According to r2SCAN, Rb$_4$U$_5$O$_{16}$Cl$_2$ in P2$_1$/c has an average Bader charge of Rb of 0.89 e, an average Bader charge of U of 3.01 e, an average Bader charge of O of -1.07 e and an average Bader charge of Cl of -0.72 e. According to r2SCAN, Mn5Pd6Zn in Immm has an average Bader charge of Mn of 0.80 e, an average Bader charge of Pd of -0.72 e and an average Bader charge of Zn of 0.35 e.